crystal & space group & system & method & result \\
\hline
Ga3NPSb & P3m1, #156 & P = 2 GPa & MACE-MPA-0 (machine-learned potential) & lowest optical phonon at the zone centre (negative if imaginary) 37.24 cm⁻¹ \\
Hf2AlC MAX phase & P6_3/mmc, #194 & - & DFT-PBEsol & energy of formation -0.7 eV per atom \\